| compound | system | method | remark | result |
|---|---|---|---|---|
| amorphous SiO2 with 4.1 OH per nm² | band of the rock of CH3 bonded to N (the lower in wavenumber of 2 such; 3 modes per cell) at the reacting site after the step O-H* + SiMe3(NMe2) → O-SiMe2(NMe2)* + CH4, 1.5 nm² cell | GGA-PBEsol | not checked against measurements; one small patch, and a learned potential made the glass; the product may have lower forms | infrared intensity I⊥ (per cell, field perpendicular to the surface plane) 25 km/mol |
| β-Si3N4(0001) with 6.0 NH2 and 6.0 NH per nm² | band of the scissor of NH2 bonded to Si (2 modes per cell) at the reacting site before the step N-H* + SiMe3Cl → N-SiMe3* + HCl, 1.5 nm² cell | GGA-PBEsol | not checked against measurements; rough, from few k-points | IIR per cell (in-plane, x + y) 24 km/mol |
| otherwise H-terminated Si(001)-2×1 | band of the wag of H bonded to B and Si (mixed with the motion of the slab's own bonds; twist of BH2 bonded to two Si; one mode per cell) at the reacting site after the step B2H6(g) → BH3* + BH3(g) (at the two atoms of one dimer (bare Si and bare Si)), cell area 2.4 nm² | rev-vdW-DF2 | not checked against measurements; the product may have lower forms; less sure, as it couples to atoms that were held | infrared intensity I⊥ (per cell, field perpendicular to the surface plane) 0.0 km/mol |